Zr3TaN4 (R-3m), neutral Zr vacancy (site 1 of 2), 32-atom cell
functional: DFT (r2SCAN)
density of states within about 0.4 eV of the Fermi level: 0.269 states/eV per atom

Hf₃CoSi₃ (C2/m, No. 12), aluminum substituting for silicon (Al_Si) (next to 3 Co, 5 Hf and 1 Si), on 1 of 18 sublattice sites
functional: vdW-DF2
density of states within about 0.4 eV of the Fermi level: 0.522 states/eV per atom

ZrTi4Se10 (P-3m1)
functional: rMS-RPBEl
density of states within about 0.4 eV of the Fermi level: 0.291 states/eV per atom

Nb₂Cr₃Fe (R-3m, No. 166), tungsten substituting for niobium (W_Nb), on 1 of 8 sublattice sites
functional: hybrid DFT (HSE06)
density of states within about 0.4 eV of the Fermi level: 0.409 states/eV per atom
spin polarisation near the Fermi level: 14.93 %
net spin moment of the cell: 17.18 μB
largest spin moment on one atom: 3.090 μB

Ga3AlNP3 (R3m)
functional: DFT (r2SCAN)
density of states within about 0.4 eV of the Fermi level: 0.061 states/eV per atom

Ca₂Cu₄Si₃P (P4mm, No. 99), neutral copper antisite on the silicon site (Cu_Si) (site 3 of 3), calculated in a cell of 40 atoms
functional: hybrid DFT (HSE06)
density of states within about 0.4 eV of the Fermi level: 0.213 states/eV per atom

TiRu₆Al₅ (Cmmm, No. 65)
functional: optPBE-vdW
density of states within about 0.4 eV of the Fermi level: 0.731 states/eV per atom

Hf₂Ti₄NbN₇ (I4mm, No. 107), zirconium substituting for titanium (Zr_Ti) (site 4 of 4), Zr doping level: 12.5%
functional: r2SCAN+SOC
density of states within about 0.4 eV of the Fermi level: 0.388 states/eV per atom

Ni₂As (Fm-3m, No. 225), gallium substituting for arsenic (Ga_As), Ga doping level: 6.25%
functional: DFT (PBEsol)
density of states within about 0.4 eV of the Fermi level: 0.794 states/eV per atom

HfTiNi2Ge4 (P4mm), Zr substituting for Hf, 1 in 4
functional: r2SCAN+SOC
density of states within about 0.4 eV of the Fermi level: 0.642 states/eV per atom

Ca2Rh3CuSb4 (P-4m2)
functional: DFT (PBEsol)
density of states within about 0.4 eV of the Fermi level: 0.544 states/eV per atom

PdTe₄ (P-1, No. 2), neutral hydrogen in an interstitial position (Hᵢ), calculated in a cell of 30 atoms
functional: DFT (LDA)
density of states within about 0.4 eV of the Fermi level: 0.527 states/eV per atom

2H-NbS2 (P63/mmc), Ir substituting for Nb, 1 in 8
functional: HSEsol
remark: doubtful: the cells may differ in a second way, such as a distortion that only some of them made, so their differences needn't come from the stated change
density of states within about 0.4 eV of the Fermi level: 0.280 states/eV per atom

NiTa₂S₆, two-dimensional crystal
functional: hybrid DFT (HSE06)
remark: doubtful
density of states within about 0.4 eV of the Fermi level: 0.061 states/eV per atom

TiNbZnSn (Pmmm, No. 47), neutral niobium vacancy defect (Vac_Nb), calculated in a cell of 32 atoms
functional: DFT (PBEsol)
density of states within about 0.4 eV of the Fermi level: 0.564 states/eV per atom

Mg₄Pt₂PdAu (R-3m, No. 166), neutral magnesium vacancy defect (Vac_Mg) (14-fold site), calculated in a cell of 32 atoms
functional: HSE12s
density of states within about 0.4 eV of the Fermi level: 0.294 states/eV per atom

Y₆Ag₄AlGa (C2/m, No. 12)
functional: DFT (PBEsol)
density of states within about 0.4 eV of the Fermi level: 0.848 states/eV per atom
shear modulus (Hill average): 29.99 GPa
Young's modulus (Hill average): 79.25 GPa
highest zone-centre vibration of the computed cell: 241.1 cm⁻¹
energy of mixing from Y3Ag2Al and Y3Ag2Ga in the P-3m1 structure: 0.322 meV/atom
Poisson's ratio (Hill average): 0.322

Ag₄TeSe₅ (I4/m, No. 87)
functional: mBEEF
density of states within about 0.4 eV of the Fermi level: 0.474 states/eV per atom

RhPt₂Al₄ (C2/m, No. 12)
functional: DFT (PBEsol)
density of states within about 0.4 eV of the Fermi level: 0.179 states/eV per atom

MnAl (P4/mmm, No. 123)
functional: DFT (r2SCAN)
density of states within about 0.4 eV of the Fermi level: 0.501 states/eV per atom
spin polarisation near the Fermi level: -45.01 %
largest spin moment on one atom: 2.632 μB
experiment: MnAl (τ, P4/mmm): ordered moment = 1.94 μB (for Mn)

L12 AuCu₃ (Pm-3m, No. 221)
functional: hybrid DFT (HSE06)
density of states within about 0.4 eV of the Fermi level: 0.228 states/eV per atom

Sc4InGaN2 (P-6m2), neutral Ga-on-N antisite, 32-atom cell
functional: DFT (PBEsol)
density of states within about 0.4 eV of the Fermi level: 0.591 states/eV per atom

La₂PdAu₃Ge₄ (P4mm, No. 99), silver substituting for gold (Ag_Au) (5-fold site), on 1 of 12 sublattice sites
functional: hybrid DFT (HSE06)
density of states within about 0.4 eV of the Fermi level: 0.320 states/eV per atom

Ta8Nb5 (P-1)
functional: vdW-DF2
density of states within about 0.4 eV of the Fermi level: 1.329 states/eV per atom